We ran HSE06 on Hg2Nb2O7 pyrochlore and found that its clamped-ion dielectric permittivity ε(∞) is 5.99, its wavenumber of the lowest optical phonon at the Γ point is -130 1/cm and its maximum zone-center phonon frequency with LO-TO splitting is 892 1/cm.
We ran r2SCAN on V2Sb24O41 [P222] and found that its clamped-ion dielectric permittivity ε(∞) is 5.56, its frequency of the lowest-lying optical mode is -137 1/cm and its maximum zone-center phonon frequency with LO-TO splitting is 819 1/cm.
When monoclinic gallium tin oxide (Ga4SnO8) [#12] is calculated with r2SCANh, the clamped-ion dielectric permittivity ε(∞) is 3.48, the wavenumber of the lowest optical phonon at the Γ point is 107 1/cm and the maximum zone-center phonon frequency with LO-TO splitting is 794 1/cm.
We ran r2SCAN on InTeS [P21/c] and found that its clamped-ion dielectric permittivity ε(∞) is 11.01.
When ZnIn2Te4 [I-4] is calculated with r2SCAN, the clamped-ion dielectric permittivity ε(∞) is 8.73.
When CaNdAlO4 [I4mm] is calculated with HSE06, the clamped-ion dielectric permittivity ε(∞) is 3.76, the wavenumber of the lowest optical phonon at the Γ point is 139 1/cm and the maximum zone-center phonon frequency with LO-TO splitting is 815 1/cm.
We ran PBEsol+U, on the structure from r2SCAN+U on Fe3(P2O7)2 [P21/c] and found that its clamped-ion dielectric permittivity ε(∞) is 3.97.
When tetragonal barium bismuth oxide (Ba5Bi2O2) [#123] is calculated with r2SCAN, the clamped-ion dielectric permittivity ε(∞) is 8.31, the wavenumber of the lowest optical phonon at the Γ point is 40 1/cm, the maximum zone-center phonon frequency with LO-TO splitting is 351 1/cm, the frequency of the softest polar mode is 40 1/cm and the Δn(0) is 2.30.
We ran r2SCAN on monoclinic BaSrLuBiO6 [#7] and found that its clamped-ion dielectric permittivity ε(∞) is 4.51, its wavenumber of the lowest optical phonon at the Γ point is 71 1/cm and its maximum zone-center phonon frequency with LO-TO splitting is 675 1/cm.
When RaBaDy4O8 [Pmc21] is calculated with PBE0, the clamped-ion dielectric permittivity ε(∞) is 3.86.
We ran HSE06 on AgGa5S8 [P-42m] and found that its clamped-ion dielectric permittivity ε(∞) is 5.26, its wavenumber of the lowest optical phonon at the Γ point is 49 1/cm and its maximum zone-center phonon frequency with LO-TO splitting is 403 1/cm.
We ran B3LYP on SiSe [Cmcm] and found that its clamped-ion dielectric permittivity ε(∞) is 3.71, its wavenumber of the lowest optical phonon at the Γ point is 54 1/cm and its maximum zone-center phonon frequency with LO-TO splitting is 514 1/cm.
We ran r2SCAN on monoclinic SbAsTe3 [#12] and found that its clamped-ion dielectric permittivity ε(∞) is 33.79.
We ran r2SCANh on rhombohedral K3B6O10Cl [#160] and found that its clamped-ion dielectric permittivity ε(∞) is 2.37, its wavenumber of the lowest optical phonon at the Γ point is 65 1/cm and its maximum zone-center phonon frequency with LO-TO splitting is 1457 1/cm.
We ran r2SCANh on monoclinic La3SbO3 [#12] and found that its clamped-ion dielectric permittivity ε(∞) is 7.38, its wavenumber of the lowest optical phonon at the Γ point is 48 1/cm and its maximum zone-center phonon frequency with LO-TO splitting is 530 1/cm.
When orthorhombic barium samarium indium selenide (Ba2SmInSe5) [#36] is calculated with r2SCAN, the clamped-ion dielectric permittivity ε(∞) is 6.21.